{"compound": "NiSi2", "space_group": "Fm-3m", "system": "Ti atom occupying a Si lattice site (Ti_Si)", "method": "PBEsol", "remark": "not checked against measurements; the real crystal may never be dilute in its defects", "formation energy relative to the most stable Ti site in the extreme Si-rich limit, where a native defect has zero formation energy [eV]": 0.96}